Zr₂Hf₃N₅ (R3̄m)
functional: PET-OMat-S (machine-learned potential)
bulk modulus: 246 GPa

NbTaP₂ (Imm2)
functional: DFT (PBE)
bulk modulus: 197 GPa

SnSi9 (I-4)
functional: GFN1-xTB (tight binding)
bulk modulus: 86 GPa

In4AsPN2 (P-42m)
functional: DFT (PBEsol)
bulk modulus: 87 GPa